Simulation summary

Within HSE06, Ge6SiC (P3m1) is found to have a density of states within about 0.2 eV of the Fermi level of 0.045 states/eV per atom.
Within r2SCAN, Rh3ReAs4 (rhodium rhenium arsenide) (Pm, no. 6) ((001)-plane biaxial strain: -2%) is found to have a lattice constant a of 5.571 Å, a lattice constant b of 3.457 Å, a lattice constant c of 6.394 Å, a density of 10.72 g/cm³, a mean distance to the nearest neighbour of 2.435 Å and a shortest distance from Rh to its first shell of neighbours of 2.439 Å.